Computed values

Q: What does HSE06-D3(BJ)//r²SCAN+rVV10 give for the etch reaction LaCl3(s) + CH3SH(g) → LaCl2(SCH3)(g) + HCl(g) of LaCl<sub>3</sub> bulk phase (P63/m) (remark: only r2SCAN+rVV10 has a lab check's verdict)?
A: The overall reaction energy, normalised to the number of atoms removed is 4.50 eV.

Q: What does LAK ΔSCF on r²SCAN geometries give for an O atom (bonded to 3 Al at 1.78 to 1.92 Å; 2.5 Å from the defect's centre; 3.7 Å into the amorphous Al2O3 from the electrode's outer plane) at an O vacancy (1.4 Å outside the electrode's outer plane) in a stack of W(110)/a-Al<sub>2</sub>O<sub>3</sub>/W(110) stack with 6.2 extra O atoms per nm² (remark: atoms' shifts narrowly missed their lab check; one small model of the interface; the stack has a lower, rebuilt form)?
A: The defect-induced shift in the O 1s binding energy of the same atom is -0.21 eV.

Q: What does PBEsol give for randomly placed Si vacancies in TiSi (Pnma) (6.2 per 100 lattice sites, or 12% of the Si sites, begun with parallel moments) (remark: relaxed without spin)?
A: The root-mean-square displacement of atoms from their ideal lattice positions is 0.07 Å and the max. principal strain vs. ideal crystal of equal volume, any cell, ±2 % points is 1.0 %.

Task: estimate the HSE06 on r²SCAN geometries result for an O atom (bonded to 1 Ga and 3 Zn; 2.93 Å from the defect) at an O vacancy holding one H (charge +1; as H on metal; the missing O was bonded to 1 Ga and 3 Zn; nearest metals Zn at 1.8 Å, Zn at 1.8 Å, Zn at 2.2 Å, Ga at 2.7 Å and Zn at 3.3 Å) in amorphous In-Ga-Zn-O (In:Ga:Zn = 1:1:2) (remark: such values missed their lab check; a learned potential made the glass).
Answer: ¹⁷O quadrupolar coupling constant C_Q -2.37 MHz

Q: What does HSE06 on r²SCAN geometries give for an O atom (bonded to 1 In and 3 Zn; 3.95 Å from the defect) at an O vacancy with one H 2.1 Å away (charge -1; as H on metal; the missing O was bonded to 2 In and 2 Zn; the metals nearest to the vacant site are In at 1.4 Å, Zn at 2.2 Å, Zn at 2.6 Å, Zn at 2.7 Å and In at 2.7 Å) in amorphous In-Ga-Zn oxide (In:Ga:Zn = 5:1:6) (remark: such values missed their lab check; a learned potential made the glass; the structure isn't a minimum in HSE06; it may ionize in a larger cell; metals trap two of the electrons, and in HSE06 such forms are almost never as stable as charge +1)?
A: The ¹⁷O quadrupolar coupling constant C_Q is 2.77 MHz.

Task: estimate the binary-encounter-Bethe (BEB) theory on G0W0 levels//ωB97X-D3(BJ) result for gaseous SeO (name: selenium monoxide) (remark: not checked against measurements).
Answer: E(σ<sub>max</sub>) for electron-impact ionization 76 eV

Q: What does HSE06 at r²SCAN's lattice give for the C<sub>Si</sub>–C<sub>Si</sub> complex in 3C-SiC (3C polytype, charge +1, Cs symmetry, local vibrational mode: the 3rd highest of 5, mostly of atoms other than the defect's C and C, in a phonon gap) (remark: its lab check passed, but had no case like this)?
A: The wave number within the harmonic approximation is 721 cm⁻¹.

Task: estimate the r2SCAN result for ZrO<sub>2</sub>, tetragonal, S.G. P42/nmc, 12.5% of cation sites occupied by Ce (epitaxial constraint: polar phase (001), biaxial strain 0%, orientation of lowest energy for this phase, 1 SQS, Zr<sub>28</sub>Ce<sub>4</sub>O<sub>64</sub>) (remark: the same calculation in r2SCAN+rVV10 missed its lab check).
Answer: energy relative to the polar orthorhombic Pca2_1 film 17.6 meV per formula unit

Q: What does RPBE on rescaled r²SCAN geometries give for an isolated [111] nanowire with a diameter of 1.32 nm, made of Co1 Si1 (#198) (98 atoms per unit cell, composition Co<sub>49</sub>Si<sub>49</sub>, T = 300 K, transport along the wire axis) (remark: not checked against measurements)?
A: The ballistic conductance G<sub>b</sub> with E<sub>F</sub> shifted by -0.2 eV is 4.39 G₀, the ballistic conductance G<sub>b</sub> with E<sub>F</sub> shifted by -0.1 eV is 4.05 G₀, the ballistic conductance G<sub>b</sub> with E<sub>F</sub> shifted by +0.1 eV is 3.57 G₀ and the ballistic conductance G<sub>b</sub> with E<sub>F</sub> shifted by +0.2 eV is 2.70 G₀.

Q: What does HSE06 on r²SCAN+rVV10 geometries give for Hf<sub>0.5</sub>Zr<sub>0.5</sub>O<sub>2</sub> with the monoclinic P21/c structure, Zn acceptors on 3.12% of the cation sublattice, O-site vacancies (1.56%) providing charge compensation (epitaxial constraint: polar phase (111), biaxial strain 0%, orientation of lowest energy for this phase, 1 SQS, Zr<sub>16</sub>Hf<sub>15</sub>ZnO<sub>63</sub>) (remark: not checked against measurements; the monoclinic phase is strongly distorted)?
A: The calculated band gap (counting any defect levels) is 5.42 eV.

Task: estimate the ωB97M-V/SMD//B3LYP-D4 result for the solute Zr(OH)F<sub>2</sub>-OZr(OH)<sub>3</sub> in liquid H2O (initial state, bond at the dash not yet attacked).
Answer: Zr-O Wiberg bond order (bond to the leaving group) 0.98, central Zr atomic charge (IAO) 1.95 e, IAO charge on the leaving O -0.83 e, HOMO eigenvalue -11.079 eV and LUMO energy (may be a diffuse state) 0.494 eV

Task: estimate the ωB97M-V/C-PCM//B3LYP-D4 result for the aqueous ZrF<sub>3</sub>-OZr(OH)<sub>3</sub> + HF reaction (Zr–O cleavage, ZrO<sub>2</sub> cluster model) (pathway with the entering group first bound to the metal, at 1 M etchant with 3 more explicit waters) (remark: this method missed its lab check; includes the metal's uptake of water; the metal may hold too few waters; forms with a further bridge, which can be much lower, were left out).
Answer: ΔG of the product complex vs. separated reactants (25 °C) -150.3 kJ mol⁻¹

Task: estimate the rev-vdW-DF2//r²SCAN+rVV10 result for the reaction Hf* + 4 F* + 2 Sn(acac)2(g) → Hf vacancy + HfF2(acac)2(g) + 2 SnF(acac)(g) at a top Hf atom (originally bonded to 6 F) on HfOF<sub>2</sub> in the amorphous phase (1.39 nm² surface cell) (remark: r2SCAN+rVV10 missed its lab check on which materials etch; one site of one small amorphous model).
Answer: overall reaction energy, normalised to the number of atoms removed 1.38 eV

Task: estimate the rev-vdW-DF2//r²SCAN+rVV10 result for the reaction 1/2 Br2(g) → Br(surface) on initially bare Al(100), after adsorbing 3.1 Br per nm² (1.27 nm² cell) (remark: r2SCAN+rVV10 missed its lab check; a rebuilt layer, which a real surface needn't reach).
Answer: average ΔE of reaction over the coverage range from zero to the present coverage -1.86 eV and mean ΔE<sub>rxn</sub> from 0.8 nm⁻² up to this coverage -1.90 eV

Q: What does DD-PBE0 on HSE06 geometries give for the B<sub>Al</sub>–B<sub>Al</sub> complex in Al1 N1 (charge -1, spin 1/2, about C1 symmetry, nucleus: Al with 4 N at 1.88 to 2.01 Å, 3.18 Å from the atom with the most spin) (remark: this charge is never the stable one; the isotropic part lacks core polarization)?
A: The isotropic component of the aluminum-27 hyperfine interaction is 83.0 MHz and the ²⁷Al anisotropic hyperfine constant b (A∥ = a + 2b) is 3.11 MHz.

Task: estimate the RPBE//rev-vdW-DF2 result for the reaction Ru(acac)3* → Ru(acac)2* + acac* on Al-terminated RuAl(100) precovered with 14.9 Al per nm² (1.61 nm² cell, acac: acetylacetonate) (remark: the layer is metastable).
Answer: activation barrier relative to the adsorbed reactant 0.11 eV and transition-state energy relative to the gas-phase reactant -0.68 eV